- gaseous TiF(OH)2⁻, singlet, anion of: fluorodihydroxotitanium: ωB97X-D3(BJ) Ti-F distance 1.853 Å, Ti-O distance (center to ligand) 1.898 Å, F-Ti-O angle 120 degrees, O-Ti-O angle 119 degrees